Simulation summary

hexagonal Sb2Te (space group #164), Br atom occupying a Te lattice site (3-fold site), 1 out of 12 by HSE06+D3(BJ) -> density of states within about 0.4 eV of the Fermi level 0.248 states/eV per atom
WC-type MoN (space group P-6m2), Mg substituting for Mo, 1 in 27 by r2SCAN+D3(BJ)-ATM (remark: doubtful) -> substitution energy -1.83 eV
ordered Hf3Co2Si1.5Ge1.5 (space group #38) by DFT-HSE06 -> formation energy -0.64 eV per atom
β-potassium borohydride (100) surface, d_slab = 7.0 Å by HISS -> calculated band gap 6.83 eV
ordered Hf0.25Ti1.75CN (space group #160), Fe atom occupying a Ti lattice site (site 4 of 7), 14.3% Fe doping by DFT-PBEsol -> density of states within about 0.4 eV of the Fermi level 0.393 states/eV per atom, spin polarisation near the Fermi level -14.78 %, net spin moment of the cell 0.445 μB, largest spin moment on one atom 0.389 μB
Ag2 Be1 Cl4 (space group #121) by PET-OMAD-S (machine-learned potential) -> formation energy -0.87 eV per atom
F2 Mn2 O1 Se2 Sr2 (space group #139) by r2SCAN+rVV10 -> largest spin moment on one atom 4.130 μB
Ca1 Cl2 S1 Sr1 (space group #10) by vdW-DF-C09 -> formation energy -2.66 eV per atom
Ag1 Ga1 La4 (space group #124), Ba atom occupying a La lattice site, 1 out of 16 by DFT-r2SCAN -> substitution energy 0.46 eV
Ag2 Ba1 S2 Si1 Te2 (100) surface (space group #5), d_slab = 10.7 Å by DFT-HSE06 -> electron affinity 3.40 eV
Co8 Ga7 Ni1 (space group #227), pair in the far arrangement by DFT-r2SCAN -> density of states within about 0.4 eV of the Fermi level 0.555 states/eV per atom, spin polarisation near the Fermi level 7.37 %, largest spin moment on one atom 1.014 μB
ordered ZrSnS3.5Se0.5 (space group #6), neutral native Zr interstitial, 24-atom cell, μ_i = μ_i(pure element) by r2SCAN+rVV10 (remark: doubtful: it includes the strain energy of another functional's geometry) -> formation energy -3.38 eV
Pd1 Ti2 Zn1 (space group #139) by DFT-r2SCAN -> density of states within about 0.2 eV of the Fermi level 1.131 states/eV per atom, mean Fermi velocity 3.771 10⁵ m/s
wolframite-type MgWO4 (space group P2/c), Co substituting for W, 12.5% Co by DFT-HSE06 -> lattice constant a 4.671 Å, lattice constant b 5.660 Å, lattice constant c 4.920 Å, mean distance from the doped site to its 6 nearest neighbours 1.849 Å, change in volume per atom -0.824 %
As1 Co1 Ni1 (110) surface (space group #216), d_slab = 7.6 Å by DFT-r2SCAN -> surface energy 1.52 J/m²
gadolinium tetraboride (space group #127), Ga atom occupying a B lattice site (site 3 of 3), 1 out of 32 by DFT-r2SCAN -> substitution energy 3.00 eV
Al2 Au3 Fe1 (space group #123) by DFT-r2SCAN -> calculated band gap 0.00 eV
As1 Nb4 Ni1 (space group #124), neutral As-on-Ni antisite, 24-site supercell by DFT-r2SCAN -> mean outward shift of the defect site's first shell of neighbours 0.043 Å, largest shift of a host atom 0.055 Å
Ba1 Nb2 O8 Sn1 (space group #2), neutral Nb vacancy, 36-site supercell by DFT-HSE06 -> calculated widest gap near the Fermi level 2.353 eV, calculated gap between filled and empty levels 2.353 eV, net spin moment of the cell 1 μB, largest spin moment on one atom 0.321 μB
Ca1 P1 Pt1 (11-20) surface (space group #187), d_slab = 10.0 Å by r2SCAN+D3(BJ)+SOC -> work function 4.04 eV
Au1 C1 Nb2 (space group #63) by PBEsol+DMFT -> largest lasting moment of a d shell in the paramagnet 0.052 μB, largest instantaneous moment of a d shell 1.694 μB, mass enhancement of the quasiparticles 1.073
Al1 As2 Ga5 P4 (space group #6) by r2SCAN+rVV10 -> formation energy -0.51 eV per atom
tellurium trioxide (space group #167), In atom occupying a Te lattice site, 1 out of 8 by DFT-r2SCAN -> net spin moment of the cell 3 μB, largest spin moment on one atom 0.324 μB
ordered Cd0.6Zn0.4S0.6Se0.4 (100) surface (space group #44), d_slab = 6.0 Å by DFT-PBEsol -> calculated band gap 1.49 eV